When SiFI3(ads) → SiFI2(ads) + I(ads) on Si-terminated tetragonal MoSi2(112) is calculated with harmonic transition-state theory on r2SCAN+rVV10//rev-vdW-DF2 (remark: the same calculation in rev-vdW-DF2 missed its lab check on barriers), the log10(k_rev/s⁻¹) at 300 °C, per site at unit coverages is 6.7 and the log10 of the reaction probability per incident gas molecule at 300 °C is 0.0. When Mo(CH3)F5* dissociation into MoF5* and CH3* on Mo(110) is calculated with harmonic transition-state theory on RPBE//rev-vdW-DF2 (remark: no saddle, as the path falls straight to the products; a reactant or product has no intact minimum; further bonds break past the saddle), the log10(k_rev/s⁻¹) at 300 °C, per site at unit coverages is -3.4. We ran harmonic transition-state theory on optB88-vdW//rev-vdW-DF2 on the reaction Ru(acac)3* + H* → Ru(acac)2* + Hacac* on Ru(0001) (Hacac: acetylacetone (enol), acac: acetylacetonate) (remark: the same calculation in rev-vdW-DF2 missed its lab check on barriers; only an estimate, as no saddle converged) and found that its log10(k_rev/s⁻¹) at 300 °C, per site at unit coverages is -2.0. When the reaction Cu(cod)* → Cu(cyclo[CCH2CH2CHCHCH2CH2CH])* + H* on Al-terminated θ-CuAl2(001) (cod: 1,5-cyclooctadiene) is calculated with harmonic transition-state theory on r2SCAN+rVV10//rev-vdW-DF2 (remark: the same calculation in rev-vdW-DF2 missed its lab check on barriers; the surface itself rearranges), the log10(k_rev/s⁻¹) at 300 °C, per site at unit coverages is 7.1. We ran harmonic transition-state theory on optB88-vdW//rev-vdW-DF2 on AlHF* → AlF* + H* on Rh(111) (remark: the same calculation in rev-vdW-DF2 missed its lab check on barriers) and found that its log10(k_rev/s⁻¹) at 300 °C, per site at unit coverages is 12.7. When Al(CH3)3F* → Al(CH3)3* + F* on W(110) is calculated with harmonic transition-state theory on RPBE//rev-vdW-DF2 (remark: only an estimate, as no saddle converged), the log10(k_rev/s⁻¹) at 300 °C, per site at unit coverages is 11.4. When the reaction CH3O* → HCHO* + H* on Si-terminated NbSi2(10-12) is calculated with harmonic transition-state theory on r2SCAN+rVV10//rev-vdW-DF2 (remark: the same calculation in rev-vdW-DF2 missed its lab check on barriers; the surface itself rearranges), the log10(k_rev/s⁻¹) at 300 °C, per site at unit coverages is 2.5. We ran harmonic transition-state theory on r2SCAN+rVV10//rev-vdW-DF2 on CHOH(ads) → HCO(ads) + H(ads) on Si-terminated tetragonal WSi2(112) (remark: the same calculation in rev-vdW-DF2 missed its lab check on barriers) and found that its log10(k_rev/s⁻¹) at 300 °C, per site at unit coverages is 0.6. When the reaction ScCl* → Sc* + Cl* on Al/Sc-terminated Al3Sc(111) precovered with 12.1 N per nm² (1.16 nm² cell) is calculated with harmonic transition-state theory on optB88-vdW//rev-vdW-DF2 (remark: the same calculation in rev-vdW-DF2 missed its lab check on clean surfaces' barriers; the surface itself rearranges; the layer rearranges into a higher form than its reference, and a lower one may exist; the layer rearranges into a lower form than its reference; the layer has a lower arrangement that the search missed; the barrier may be too high, as the path starts above the reactants' lowest state; may include a further rebuilding of the surface), the log10(k_rev/s⁻¹) at 300 °C, per site at unit coverages is 5.1. We ran harmonic transition-state theory on r2SCAN+rVV10//rev-vdW-DF2 on the reaction Ir(acac)3* → Ir(CH3C(O)CC(CH3)O)(acac)2* + H* on Ir(111) precovered with 23.6 B per nm² (1.61 nm² cell, acac: acetylacetonate) (remark: the same calculation in rev-vdW-DF2 missed its lab check on clean surfaces' barriers; the surface itself rearranges; the layer rearranges into a higher form than its reference, and a lower one may exist; the search may have missed a lower arrangement of the layer) and found that its log10(k_rev/s⁻¹) at 300 °C, per site at unit coverages is -27.4. When the reaction CH3* → CH2* + H* on Al-terminated RuAl(100) precovered with 7.4 CH3 per nm² (1.07 nm² cell) is calculated with harmonic transition-state theory on rev-vdW-DF2 (remark: this method missed its lab check on clean surfaces' barriers), the log10(k_rev/s⁻¹) at 300 °C, per site at unit coverages is 3.8. When the reaction Zr(N(CH3)2)4* → Zr(N(CH3)2)3* + N(CH3)2* on Si-terminated ZrSi2(021) (axes c < a < b) is calculated with harmonic transition-state theory on RPBE//rev-vdW-DF2, the log10(k_rev/s⁻¹) at 300 °C, per site at unit coverages is 3.1 and the log10 of the reaction probability per incident gas molecule at 300 °C is -15.3.